Calculated properties

Compound, System, Theory, Remark, Result
gas-phase reaction MoCl5 + cyclo[NHSiH2NHSiH2] → Mo(NHSiH2NHSiH2Cl)Cl4, second reactant: a molecular model of a silazane ring of two Si; surface modeled: silicon nitride, ωB97X-D3(BJ), -, "Mo–Cl bond distance (reacting bond, first reactant) 2.28 Å; Mo-Cl Mayer BO (reacting bond, reactant 1) 1.13; Hirshfeld stockholder charge of the first reactant's molybdenum atom 0.65 e"
homogeneous gas reaction in which MoCl5 and BH3 swap ligands to yield MoHCl4 and BH2Cl, -, ωB97X-D3(BJ), -, "Mo–Cl bond distance (reacting bond, first reactant) 2.28 Å; Mo-Cl Mayer BO (reacting bond, reactant 1) 1.13; Hirshfeld stockholder charge of the first reactant's molybdenum atom 0.65 e; second reactant's reacting B–H bond length 1.20 Å; Mayer bond order (MBO) of the reactive B–H bond in the second reactant 0.98; net atomic charge of B in the second reactant from Hirshfeld analysis 0.18 e"
transition state for the gas-phase silylation reaction MoO2Cl2 + SiH2Cl2 → MoO2(SiHCl2)Cl + HCl, singlet path, ωB97X-D3(BJ), -, breaking Mo–Cl bond length 2.57 Å; Mayer bond order of the scissile molybdenum–chlorine bond 0.53; breaking H–Si bond length 1.97 Å; Mayer bond order of the scissile hydrogen–silicon bond 0.17; distance between the Mo and Si atoms of the bond being made 2.67 Å; Mayer bond order of the incipient Mo···Si bond 0.67
gaseous MoCl2(OH)⁺, "triplet, cation of: dichloro(hydroxo)molybdenum", ωB97X-D3(BJ), -, centre-to-ligand Mo–Cl distance 2.172 Å; Mo–O separation 1.763 Å; Cl–Mo–Cl angle 111 deg; smallest angle between Mo–Cl and Mo–O bonds at the same Mo atom 121 deg; max. bond angle Cl-Mo-O 128 deg
the product complex of the gas-phase ligand exchange MoO2Cl2 + SiH(CH3)3 → MoH(O)2Cl + SiCl(CH3)3, singlet, ωB97X-D3(BJ), -, Mo–Cl separation for the bond that undergoes scission in the reaction 2.88 Å; Mayer bond order of the reaction's scissile Mo–Cl bond 0.28; Si–H separation for the bond that undergoes scission in the reaction 4.44 Å; Mayer bond order of the reaction's scissile Si–H bond 0.00; molybdenum–hydrogen distance for the bond that the reaction forms 1.70 Å; MBO(Mo–H) for the bond formed during the reaction 0.93
transition state for the gas-phase silylation reaction MoO2Cl2 + SiH4 → MoO2(SiH3)Cl + HCl, singlet path, ωB97X-D3(BJ), -, breaking Mo–Cl bond length 2.59 Å; Mayer bond order of the scissile molybdenum–chlorine bond 0.52; breaking H–Si bond length 1.95 Å; Mayer bond order of the scissile hydrogen–silicon bond 0.20; distance between the Mo and Si atoms of the bond being made 2.68 Å; Mayer bond order of the incipient Mo···Si bond 0.70
the gas-phase reaction MoCl5 + cyclo[CH2SiH2CH2SiH2] → Mo(CH2SiH2CH2SiH2Cl)Cl4, second reactant: a molecular model of a carbosilane ring of two Si; surface modeled: a low-k organosilicate, ωB97X-D3(BJ), -, molybdenum–chlorine distance across the broken bond in the product 6.57 Å; residual Mo···Cl Mayer bond order in the product after cleavage of that bond 0.00; interatomic distance R(Mo-C) of the newly created bond in the product 2.04 Å; Mayer bond order (MBO) of the newly formed Mo–C bond in the product 1.14; interatomic distance R(Si-Cl) of the newly created bond in the product 2.06 Å; Mayer bond order (MBO) of the newly formed Si–Cl bond in the product 1.12
gas-phase insertion reaction of SiF2 with MoOCl4 giving MoO(SiClF2)Cl3, -, ωB97X-D3(BJ), -, "Mo–Cl bond distance (reacting bond, first reactant) 2.27 Å; Mo-Cl Mayer BO (reacting bond, reactant 1) 1.09; Hirshfeld stockholder charge of the first reactant's molybdenum atom 0.82 e"
product complex (PC) for the ligand exchange MoO2Cl2(g) + Zn(C2H5)2(g) → MoO2(C2H5)Cl(g) + Zn(C2H5)Cl(g), singlet, ωB97X-D3(BJ), -, Mo–Cl separation for the bond that undergoes scission in the reaction 2.78 Å; Mayer bond order of the reaction's scissile Mo–Cl bond 0.40; Zn–C separation for the bond that undergoes scission in the reaction 4.11 Å; Mayer bond order of the reaction's scissile Zn–C bond 0.00; molybdenum–carbon distance for the bond that the reaction forms 2.10 Å; MBO(Mo–C) for the bond formed during the reaction 1.06
gas-phase reaction MoCl5 + Si(OH)(NH2)3 → Mo(OSi(NH2)3)Cl4 + HCl, second reactant: a molecular model of a silanol on nitride; surface modeled: silicon nitride, ωB97X-D3(BJ), -, "Mo–Cl bond distance (reacting bond, first reactant) 2.28 Å; Mo-Cl Mayer BO (reacting bond, reactant 1) 1.13; Hirshfeld stockholder charge of the first reactant's molybdenum atom 0.65 e; second reactant's reacting H–O bond length 0.96 Å; Mayer bond order (MBO) of the reactive H–O bond in the second reactant 0.94"
the gas-phase protolysis MoCl4 + (CH3)2NNH2 → Mo(CH3N(CH3)NH)Cl3 + HCl, -, ωB97X-D3(BJ), -, "Mo–Cl bond distance (reacting bond, first reactant) 2.22 Å; Mo-Cl Mayer BO (reacting bond, reactant 1) 1.12; Hirshfeld stockholder charge of the first reactant's molybdenum atom 0.61 e; second reactant's reacting H–N bond length 1.01 Å; Mayer bond order (MBO) of the reactive H–N bond in the second reactant 0.99"
pre-reaction complex of the gas-phase ligand exchange MoOCl4 + AlH3 → MoH(O)Cl3 + AlH2Cl, singlet, ωB97X-D3(BJ), -, Mo–Cl separation for the bond that undergoes scission in the reaction 2.27 Å; Mayer bond order of the reaction's scissile Mo–Cl bond 1.18; Al–H separation for the bond that undergoes scission in the reaction 1.77 Å; Mayer bond order of the reaction's scissile Al–H bond 0.37; molybdenum–hydrogen distance for the bond that the reaction forms 1.83 Å; MBO(Mo–H) for the bond formed during the reaction 0.54
the transition state of the gas-phase ligand exchange MoO2Cl2 + AlH(CH3)2 → MoH(O)2Cl + Al(CH3)2Cl, singlet path, ωB97X-D3(BJ), -, breaking Mo–Cl bond length 2.36 Å; Mayer bond order of the scissile molybdenum–chlorine bond 0.98; breaking Al–H bond length 3.27 Å; Mayer bond order of the scissile aluminum–hydrogen bond 0.00; distance between the Mo and H atoms of the bond being made 1.67 Å; Mayer bond order of the incipient Mo···H bond 0.91
the gas-phase reaction MoCl5 + C6H5OH → Mo(OC6H5)Cl4 + HCl, "second reactant: a molecular model of a phenolic hydroxyl; surface modeled: an oxidised carbon mask, or a resist", ωB97X-D3(BJ), -, "Mo–Cl bond distance (reacting bond, first reactant) 2.28 Å; Mo-Cl Mayer BO (reacting bond, reactant 1) 1.13; Hirshfeld stockholder charge of the first reactant's molybdenum atom 0.65 e; second reactant's reacting H–O bond length 0.96 Å; Mayer bond order (MBO) of the reactive H–O bond in the second reactant 0.96"
"MoOCl4 + Al(CH3)3 → MoO(CH3)Cl3 + Al(CH3)2Cl TS (ligand exchange, gas phase)", "singlet path, step 2 of 2", ωB97X-D3(BJ), -, Mo–Cl separation for the bond that undergoes scission in the reaction 2.80 Å; Mayer bond order of the reaction's scissile Mo–Cl bond 0.40; Al–C separation for the bond that undergoes scission in the reaction 2.33 Å; Mayer bond order of the reaction's scissile Al–C bond 0.26; molybdenum–carbon distance for the bond that the reaction forms 2.26 Å; MBO(Mo–C) for the bond formed during the reaction 0.89
entrance-channel complex of the gas-phase MoCl4 + SiH3 → MoCl3 + SiH3Cl abstraction, quartet, ωB97X-D3(BJ), -, Mo–Cl separation for the bond that undergoes scission in the reaction 2.25 Å; Mayer bond order of the reaction's scissile Mo–Cl bond 1.05; silicon–chlorine distance for the bond that the reaction forms 3.05 Å; MBO(Si–Cl) for the bond formed during the reaction 0.08
the gas-phase silylation MoOCl4 + SiH4 → MoO(SiH3)Cl3 + HCl, -, ωB97X-D3(BJ), -, "Mo–Cl bond distance (reacting bond, first reactant) 2.27 Å; Mo-Cl Mayer BO (reacting bond, reactant 1) 1.09; Hirshfeld stockholder charge of the first reactant's molybdenum atom 0.82 e; second reactant's reacting H–Si bond length 1.48 Å; Mayer bond order (MBO) of the reactive H–Si bond in the second reactant 0.96"
gaseous MoCl2(NCMe)⁻, "quartet, anion of: (acetonitrile)dichloromolybdenum", ωB97X-D3(BJ), a ground state's spin is unsure, centre-to-ligand Mo–Cl distance 2.396 Å; Mo–N separation 2.004 Å; Cl–Mo–Cl angle 93 deg; Cl–Mo–N angle 131 deg
saddle point of the gas-phase MoCl5 + CH3CH(CH3)OH → Mo(CH3CH(CH3)O)Cl4 + HCl protolysis step, doublet path, ωB97X-D3(BJ), -, breaking Mo–Cl bond length 2.63 Å; Mayer bond order of the scissile molybdenum–chlorine bond 0.57; breaking H–O bond length 1.31 Å; Mayer bond order of the scissile hydrogen–oxygen bond 0.28; distance between the Mo and O atoms of the bond being made 1.94 Å; Mayer bond order of the incipient Mo···O bond 0.77
pre-reactive complex in the gas-phase reaction of MoCl5 with SiH(NH2)3 to give MoHCl4 and SiCl(NH2)3, doublet; second reactant: a molecular model of a hydride on nitride; surface modeled: silicon nitride, ωB97X-D3(BJ), -, Mo–Cl separation for the bond that undergoes scission in the reaction 2.29 Å; Mayer bond order of the reaction's scissile Mo–Cl bond 1.09; Si–H separation for the bond that undergoes scission in the reaction 1.47 Å; Mayer bond order of the reaction's scissile Si–H bond 0.98; molybdenum–hydrogen distance for the bond that the reaction forms 3.74 Å; MBO(Mo–H) for the bond formed during the reaction 0.00
silyl-transfer reaction MoOCl4 + Si2H6 → MoO(SiH3)Cl3 + SiH3Cl in the gas phase, -, ωB97X-D3(BJ), -, "Mo–Cl bond distance (reacting bond, first reactant) 2.27 Å; Mo-Cl Mayer BO (reacting bond, reactant 1) 1.09; Hirshfeld stockholder charge of the first reactant's molybdenum atom 0.82 e; interatomic distance of the second reactant's Si–Si bond involved in the reaction 2.33 Å; Mayer bond order of the reacting Si–Si bond in the second reactant 0.95; Hirshfeld partial charge on Si at the reaction site of the second reactant 0.2 e"
gaseous MoCl(PMe3)2, name: chlorobis(trimethylphosphine)molybdenum, ωB97X-D3(BJ), -, Mo–Cl separation 2.344 Å; centre-to-ligand Mo–P distance 2.368 Å; smallest angle between Mo–Cl and Mo–P bonds at the same Mo atom 133 deg; max. bond angle Cl-Mo-P 137 deg; P–Mo–P angle 90 deg
homogeneous gas reaction in which MoBr4 and Al(CH3)2Cl swap ligands to yield MoBr3Cl and Al(CH3)2Br, -, ωB97X-D3(BJ), -, new Mo–Cl bond length in the first product 2.22 Å; Mayer bond order (MBO) of the newly formed Mo–Cl bond in the first product 1.13; Hirshfeld charge of Mo in the first product 0.52 e; new Al–Br bond length in the second product 2.27 Å; Al–Br Mayer bond order in the second product (new bond) 1.12; Hirshfeld charge on Al in the second product 0.55 e
gas-phase conversion of MoO2Br2 to MoO2BrCl via protonolysis by HCl with release of HBr, -, ωB97X-D3(BJ), -, new Mo–Cl bond length in the first product 2.24 Å; Mayer bond order (MBO) of the newly formed Mo–Cl bond in the first product 1.00; Hirshfeld charge of Mo in the first product 0.86 e; new H–Br bond length in the second product 1.42 Å; H–Br Mayer bond order in the second product (new bond) 0.99
gas-phase insertion reaction of SiCl2 with MoCl4 giving Mo(SiCl3)Cl3, -, ωB97X-D3(BJ), -, molybdenum–chlorine distance across the broken bond in the product 3.68 Å; residual Mo···Cl Mayer bond order in the product after cleavage of that bond 0.05; interatomic distance R(Mo-Si) of the newly created bond in the product 2.43 Å; Mayer bond order (MBO) of the newly formed Mo–Si bond in the product 1.02; interatomic distance R(Si-Cl) of the newly created bond in the product 2.04 Å; Mayer bond order (MBO) of the newly formed Si–Cl bond in the product 1.20
homogeneous gas reaction in which MoOCl4 and SiH(CH3)3 swap ligands to yield MoH(O)Cl3 and SiCl(CH3)3, -, ωB97X-D3(BJ), -, "Mo–Cl bond distance (reacting bond, first reactant) 2.27 Å; Mo-Cl Mayer BO (reacting bond, reactant 1) 1.09; Hirshfeld stockholder charge of the first reactant's molybdenum atom 0.82 e; second reactant's reacting Si–H bond length 1.49 Å; Mayer bond order (MBO) of the reactive Si–H bond in the second reactant 0.94; net atomic charge of Si in the second reactant from Hirshfeld analysis 0.36 e"
gaseous MoOCl4, -, PBE0-D3(BJ), -, "d(Mo-Cl), central atom to ligand 2.278 Å; d(Mo-O), central atom to ligand 1.633 Å; intrinsic atomic orbital charge of the central Mo atom 1.46 e; QTAIM charge on the central Mo atom 2.42 e"
silyl-transfer reaction MoCl4 + SiHCl3 → Mo(SiCl3)Cl3 + HCl in the gas phase, -, ωB97X-D3(BJ), -, "Mo–Cl bond distance (reacting bond, first reactant) 2.22 Å; Mo-Cl Mayer BO (reacting bond, reactant 1) 1.12; Hirshfeld stockholder charge of the first reactant's molybdenum atom 0.61 e; second reactant's reacting H–Si bond length 1.47 Å; Mayer bond order (MBO) of the reactive H–Si bond in the second reactant 0.94"
intermediate minimum on the potential energy surface for the gas-phase ligand exchange MoO2Cl2 + AlI3 → MoO2ClI + AlClI2, "singlet, with both the old and the new bonds", ωB97X-D3(BJ), -, Mo–Cl separation for the bond that undergoes scission in the reaction 2.64 Å; Mayer bond order of the reaction's scissile Mo–Cl bond 0.48; Al–I separation for the bond that undergoes scission in the reaction 2.62 Å; Mayer bond order of the reaction's scissile Al–I bond 0.62; molybdenum–iodine distance for the bond that the reaction forms 2.74 Å; MBO(Mo–I) for the bond formed during the reaction 0.80
intermediate minimum on the potential energy surface for the gas-phase ligand exchange MoCl4 + BH3 → MoHCl3 + BH2Cl, "triplet, with both the old and the new bonds", ωB97X-D3(BJ), -, Mo–Cl separation for the bond that undergoes scission in the reaction 2.57 Å; Mayer bond order of the reaction's scissile Mo–Cl bond 0.40; B–H separation for the bond that undergoes scission in the reaction 1.27 Å; Mayer bond order of the reaction's scissile B–H bond 0.68; molybdenum–hydrogen distance for the bond that the reaction forms 1.95 Å; MBO(Mo–H) for the bond formed during the reaction 0.27
activated complex in the gas-phase reaction between MoCl5 and cyclic NHSiH2NHSiH2 yielding Mo(NHSiH2NHSiH2Cl)Cl4, doublet path; second reactant: a molecular model of a silazane ring of two Si; surface modeled: silicon nitride, ωB97X-D3(BJ), -, breaking Mo–Cl bond length 2.52 Å; Mayer bond order of the scissile molybdenum–chlorine bond 0.64; breaking Si–N bond length 2.01 Å; Mayer bond order of the scissile silicon–nitrogen bond 0.60; distance between the Mo and N atoms of the bond being made 2.07 Å; Mayer bond order of the incipient Mo···N bond 0.69
the gas-phase abstraction MoOCl3 + H → MoOCl2 + HCl, -, ωB97X-D3(BJ), -, "Mo–Cl bond distance (reacting bond, first reactant) 2.24 Å; Mo-Cl Mayer BO (reacting bond, reactant 1) 1.09; Hirshfeld stockholder charge of the first reactant's molybdenum atom 0.76 e"